crystal & symmetry & functional & result \\
\hline
ScCo3Zn9 & C2/m & r2SCAN meta-GGA & C46 -3.1 GPa \\
hexagonal Zr₃RuIr₂Ga₃ & P6̄2m, no. 189 & r2SCAN meta-GGA & C11 292 GPa; C12 146 GPa; C13 132 GPa; C33 212 GPa; C44 88.0 GPa \\
Sc3Co2Ga & P4/mmm & r2SCAN meta-GGA & C11 170 GPa; C12 57.1 GPa; C13 59.5 GPa; C33 164 GPa; C44 72.5 GPa; C66 76.7 GPa \\
Co2Ni3Pt3 & Immm & r2SCAN meta-GGA & C11 295 GPa; C12 215 GPa; C13 185 GPa; C22 303 GPa; C23 170 GPa; C33 339 GPa \\
Sr2Ca2Pt3 & R-3m & r2SCAN meta-GGA & C11 83.3 GPa; C12 36.1 GPa; C13 34.7 GPa; C33 65.8 GPa; C44 27.5 GPa; C14 6.0 GPa \\
monoclinic Cr₃Mn₃P₂ & C2, no. 5 & r2SCAN meta-GGA & C46 -9.2 GPa \\
Sb(TeO3)Cl & Pnma & r2SCAN+rVV10 & C11 46.8 GPa; C12 18.5 GPa; C13 25.8 GPa; C22 94.8 GPa; C23 21.0 GPa; C33 54.6 GPa \\
LaAuSnTe3 & P21/m & r2SCAN+rVV10 & C11 51.8 GPa; C12 28.6 GPa; C13 35.6 GPa; C22 82.6 GPa; C23 28.8 GPa; C33 56.3 GPa \\
tetragonal Ti₄AgAl₅ & P4/mmm, no. 123 & r2SCAN meta-GGA & C11 217 GPa; C12 52.5 GPa; C13 95.1 GPa; C33 158 GPa; C44 101 GPa; C66 47.9 GPa \\
orthorhombic Ca₃GaP₃ & Pnma, no. 62 & r2SCAN meta-GGA & C11 84.8 GPa; C12 36.0 GPa; C13 32.1 GPa; C22 125 GPa; C23 30.9 GPa; C33 89.5 GPa \\
C6H6CuN2O4 & C2/c & r2SCAN+rVV10 & C11 29.9 GPa; C12 18.3 GPa; C13 26.6 GPa; C22 46.5 GPa; C23 28.2 GPa; C33 47.9 GPa \\
monoclinic TiMnAu₆ & C2/m, no. 12 & r2SCAN meta-GGA & C11 213 GPa; C12 138 GPa; C13 112 GPa; C22 181 GPa; C23 131 GPa; C33 210 GPa \\
triclinic Zr₂Te₄O₁₁Br₂ & P1̄, no. 2 & r2SCAN+rVV10 & C24 8.2 GPa; C25 8.9 GPa; C26 0.5 GPa; C34 9.3 GPa; C35 1.4 GPa; C36 0.0 GPa \\
rhombohedral Y₆BiO₁₂ & R3̄, no. 148 & r2SCAN meta-GGA & C11 249 GPa; C12 118 GPa; C13 95.8 GPa; C33 258 GPa; C44 75.3 GPa; C14 -2.9 GPa \\
monoclinic BaInF₅ & P2₁/c, no. 14 & r2SCAN meta-GGA & C44 13.2 GPa; C55 13.9 GPa; C66 20.2 GPa; C15 2.6 GPa; C25 -2.6 GPa; C35 -0.7 GPa \\
monoclinic BaCo₂Si₂O₇ & C2/c, no. 15 & r2SCAN+U & C11 83.7 GPa; C12 33.5 GPa; C13 51.4 GPa; C22 115 GPa; C23 56.0 GPa; C33 134 GPa \\
monoclinic La₃SbO₃ & C2/m, no. 12 & r2SCAN meta-GGA & C46 1.5 GPa \\
La4Cu4O4SeS3 & P4mm & r2SCAN meta-GGA & C11 158 GPa; C12 67.5 GPa; C13 60.2 GPa; C33 111 GPa; C44 37.5 GPa; C66 64.1 GPa \\
CuNiS4 & C2/c & r2SCAN+rVV10 & C44 4.3 GPa; C55 72.2 GPa; C66 14.8 GPa; C15 18.7 GPa; C25 4.5 GPa; C35 10.3 GPa \\
hexagonal CaLaPd₈B₂ & P6/mmm, no. 191 & r2SCAN meta-GGA & C11 227 GPa; C12 110 GPa; C13 84.3 GPa; C33 260 GPa; C44 43.8 GPa \\
tetragonal NiRu₂B₂ & P4/mbm, no. 127 & r2SCAN meta-GGA & C11 471 GPa; C12 268 GPa; C13 245 GPa; C33 520 GPa; C44 156 GPa; C66 168 GPa \\
cubic NbVWMo & F4̄3m, no. 216 & r2SCAN meta-GGA & C11 385 GPa; C12 164 GPa; C44 47.4 GPa \\
FeRh18Zn10B8 & P4/mbm & r2SCAN meta-GGA & C11 312 GPa; C12 172 GPa; C13 147 GPa; C33 412 GPa; C44 87.7 GPa; C66 79.2 GPa \\
Y4PtTe2Se & P2/m & r2SCAN+rVV10 & C11 111 GPa; C12 38.2 GPa; C13 44.6 GPa; C22 119 GPa; C23 50.2 GPa; C33 104 GPa \\
tetragonal HfTa₂Ga₄ & I4/mmm, no. 139 & r2SCAN meta-GGA & C11 252 GPa; C12 129 GPa; C13 84.5 GPa; C33 293 GPa; C44 72.9 GPa; C66 146 GPa \\
orthorhombic CaAgGa₂ & Pnma, no. 62 & r2SCAN meta-GGA & C44 46.5 GPa; C55 37.6 GPa; C66 46.6 GPa \\
monoclinic La₈CoCu₂ & C2/m, no. 12 & r2SCAN meta-GGA & C46 2.2 GPa \\
orthorhombic SnO & Pca2₁, no. 29 & r2SCAN+rVV10 & C11 55.8 GPa; C12 4.5 GPa; C13 2.6 GPa; C22 31.9 GPa; C23 14.1 GPa; C33 50.4 GPa \\
K2CeMnO4 & P2/m & r2SCAN+U & C44 34.7 GPa; C55 34.4 GPa; C66 35.1 GPa; C15 -7.1 GPa; C25 -4.1 GPa; C35 -3.7 GPa \\
BaCa(CO3)2 & P21/m & r2SCAN meta-GGA & C46 -13.5 GPa \\
rhombohedral AuRhF₆ & R3̄, no. 148 & r2SCAN meta-GGA & C15 7.7 GPa \\
rhombohedral Sc₄CoNi₂Pd & R3̄m, no. 166 & r2SCAN meta-GGA & C11 180 GPa; C12 76.7 GPa; C13 76.2 GPa; C33 181 GPa; C44 53.0 GPa; C14 -1.3 GPa \\